Computed values

intermetallic CoPt2Cu3 (#47) (+1.5% equibiaxial strain in (001), other strain components zero) was studied in DFT-PBEsol (remark: doubtful), where its spin-orbit-induced magnetic anisotropy energy (positive for an easy axis) equals 0.007 meV per atom and its MAE per unit volume (positive for easy-axis anisotropy) equals 0.086 MJ/m³.

intermetallic CrIr7 (#225) (biaxial ε_∥ = +1.5%, (111) plane) was studied in DFT-PBEsol (remark: doubtful), where its spin-orbit-induced magnetic anisotropy energy (positive for an easy axis) equals 0.002 meV per atom.